At the rev-vdW-DF2 level, CH3CH(CH3)OH* dissociation to CH3CH(CH3)O* + H* on CH3/Ru(0001) with 5.9 CH3 species/nm² (simulation cell of 1.02 nm² in the surface plane) shows a length of the breaking O-H bond in the transition state of 1.41 angstrom, an imaginary frequency of the transition state (magnitude, rigid slab) of 1121 cm-1, a net QTAIM charge on the adsorbate in the transition state of -0.40 e and a ΔZPE‡ (forward) of -0.21 eV.
At the rev-vdW-DF2 level, the reaction H2O* + O* → 2 OH* on Al/Cu-terminated η2-CuAl(001) (axes b < c < a) shows a length of the breaking O-H bond in the transition state of 1.17 angstrom, a length of the forming H-O bond in the transition state of 1.31 angstrom, an imaginary frequency of the transition state (magnitude, rigid slab) of 986 cm-1, a net QTAIM charge on the adsorbate in the transition state of -1.72 e and a ΔZPE‡ (forward) of -0.10 eV.
According to rev-vdW-DF2, dissociation of adsorbed CH3OH into CH3O* and H* on Al-terminated NiAl(100) has a length of the breaking O-H bond in the transition state of 1.28 angstrom, an imaginary frequency of the transition state (magnitude, rigid slab) of 1320 cm-1, a net QTAIM charge on the adsorbate in the transition state of -0.79 e and a ΔZPE‡ (forward) of -0.18 eV.
According to rev-vdW-DF2, the reaction CH3CH(CH3)OH* → CH3CH(CH3)O* + H* on Rh(111) precovered with 1.9 acac per nm² (1.57 nm² cell, acac: acetylacetonate) (remark: the barrier may be too high, as the path starts above the reactants' lowest state) has a length of the breaking O-H bond in the transition state of 1.53 angstrom, an imaginary frequency of the transition state (magnitude, rigid slab) of 544 cm-1, a net QTAIM charge on the adsorbate in the transition state of -0.26 e and a ΔZPE‡ (forward) of -0.25 eV.